DFT results

Zn2Ga2S5 (P-3m1, No. 164); BEEF-vdW; calculated E_gap: 0.8 eV
Ca2ZnTe3 (P-3m1, No. 164); LDA; calculated E_gap: 0.7 eV
ordered cubic perovskite Pb2InNbO6; r2SCAN; calculated E_gap: 3.0 eV
Ta4MoW5 (P4/mmm); HISS+SOC; calculated E_gap: 0.0 eV
Y3LuCo4C4 (I-42m); HSE06; calculated E_gap: 0.0 eV
MgCd3SeTe2S (Pm, No. 6); PBEsol; calculated E_gap: 0.3 eV
WAl3 (Pm-3m); WC; calculated E_gap: 0.0 eV
In2GaF5 (I4mm, No. 107), +1% uniaxial strain along [110]; DD-RSH-CAM; calculated E_gap: 4.6 eV